When a C atom (in a molecule with no bond to the surface; bonded to 2 H, N and C; one of 4 alike) of intact adsorbed Zr(NEtMe)4 on non-crystalline SiO₂ carrying 4.1 Si-CH₃ terminations per nm² of surface (at a coverage of 0.69/nm²) is calculated with HSE06 ΔSCF on r2SCAN+rVV10 geometries (remark: its lab check passed, but had no case like this; one small patch, and a learned potential made the glass), the C 1s core-level binding energy (CLBE, from the surface's pre-adsorption vacuum level, aligned to one measured peak) is 290.06 eV.